Calculated properties

manganese titanium technetium oxide (Mn<sub>3</sub>TiTc<sub>2</sub>O<sub>9</sub>) in Cc
functional: r2SCAN+U
calculated least direct gap: 1.44 eV

NaSmS2 in R-3m
functional: HSE06
remark: 4f levels left out
calculated least direct gap: 3.85 eV